Crystal  System  Method  Remark  Shortest Ga···Ga separation across the vacancy, charge state +1 [Å]
N vacancy near the interface of Si3N4 deposited on the polar faces of GaN  GaN side of interface 2, the N-face (000-1) of GaN facing Si3N4, 6.0 Å in, 4 Ga neighbours  HSE  one site in one model  3.17